Compound; Case; Method; Remark; Vacancy–Mg distance (6 nearest Mg atoms) [Å]
magnesia; O vacancy, q = +2; r2SCAN; "a lower structure may have been missed; this charge state may not be the stable one"; 2.29